Q: What does ωB97M-V//r²SCAN+rVV10 give for the etch step (*O)2Si(OH)2 + HF(g) + H2O(g) → (*O)SiF(OH)2 + *OH + H2O(g) (HF breaking the Si-O back bond, with H2O as the proton's relay) on amorphous SiO2 surface with an OH density of 4.1 nm⁻² (four-coordinate silicon site, initial bond distances to oxygen 1.60, 1.63, 1.64 and 1.64 Å, 1.45 nm² cell) (remark: r2SCAN+rVV10 missed its lab check on barriers; one patch of a glass that a learned potential made; one site of one small amorphous model; the surface is metastable, as it has a lower form)?
A: The activation barrier (from the adsorbed state) is 0.82 eV, the transition-state energy (relative to the separated reactants) is -0.46 eV and the reverse barrier (from the adsorbed products) is 0.68 eV.